First-principles data

Calculations on gaseous Se(NH2)(OtBu)⁻ (doublet, anion of: amido(tert-butoxo)selenium) with ωB97X-D3(BJ) yield an internuclear separation R(Se–N) of 1.865 Å, an internuclear separation R(Se–O) of 2.478 Å and a N-Se-O bond angle of 77 °.